First-principles data

compound & symmetry & system & functional & result \\
\hline
Bi4NiTe3 & No. 160 & - & r²SCAN+rVV10 & density 8.75 g/cm^3; energy above the lowest-energy combination of other phases 136 meV atom⁻¹; cohesive energy 2.87 eV per atom; density of states at the Fermi level 0.035 per eV per atom \\
CdZn3Se4 & P63mc & bands: hse06, direction: fastest, kelvin: 300, field: 100, length: 50 & ensemble Monte Carlo (on r²SCAN's valleys corrected by HSE06) & electron v_d,max 1.85 10⁷ cm/s; electric field to reach 90% of the maximum electron drift velocity 21 kV/cm; field E_p at the maximum of the electron velocity-field characteristic 27 kV/cm; relative decrease in electron velocity between the peak-velocity field and twice that field 31 %; electron drift velocity v_d at E = 100 kV/cm 0.87 10⁷ cm/s; average energy per electron in an electric field of 100 kV/cm 1.166 eV \\
CsRbZnSiTe4 & No. 15 & NSP calculation & HSE & formation energy -0.73 eV per atom \\
Cs3Ta3O6(BO3)2 & No. 157 & - & r²SCAN & formation energy -2.79 eV per atom \\
Nb4N5 & No. 87 & - & r²SCAN & magnetization M 0.00 Bohr magnetons per atom \\
alpha-TiNBr & No. 59 & - & r²SCAN+rVV10 & shear modulus 35 GPa; Young's modulus E 86 GPa \\
Na4GaVO4 & No. 166 & - & r²SCAN & formation energy -1.69 eV per atom \\
HgBeTe2 & No. 122 & - & HSE06 with spin-orbit coupling & n-region electron density-of-states mass m_de 0.39 m0; theoretical excess of the smallest direct bandgap over the fundamental bandgap 0.00 eV \\